First-principles data

According to r²SCAN, BeSiF₆ in R-3 has a bulk modulus B_0 of 69 GPa.
According to r²SCAN, MgBe₄Se₅ in I-4 has a bulk modulus B_0 of 72 GPa.
According to r2SCAN+rVV10, Li₂GeSe₃ in Cc has a bulk modulus B_0 of 32 GPa.
According to r²SCAN, CdZn₂MoN₄ in Pmn2₁ has a bulk modulus B_0 of 149 GPa.